Simulation summary

1. Ru(Me-amd)2(CO)2 adsorbed on Ru(0001) precovered with 23.9 B per nm², 1.59 nm² cell, Me-amd: N,N'-dimethylacetamidinate: rev-vdW-DF2 (remark: the surface itself rearranges; the search may have missed a lower arrangement of the layer) minimum bond length from adsorbed-species nitrogen to surface boron 1.54 angstrom, minimum bond length from adsorbed-species carbon to surface boron 1.63 angstrom, minimum bond length from adsorbed-species oxygen to surface boron 1.42 angstrom, longest Ru-N bond length in the adsorbate 2.31 angstrom, longest C-N bond length in the adsorbate 1.48 angstrom, maximum C-C bond length within the adsorbate 1.50 angstrom